Computed values

Q: What does r2SCAN give for AgZn3Ga [Cmcm]?
A: The atomic volume is 15.7 Å³/atom.